Calculated properties

When Ba2FeVO6 (space group P4/mmm) is calculated with LDA, the volume per atom is 12 Å³ per atom.
When TlCsF3 (space group #225) (biaxial ε∥ = -1%, (001) plane) is calculated with HSE06@PBE, the theoretical Eg (direct) is 3.234 eV.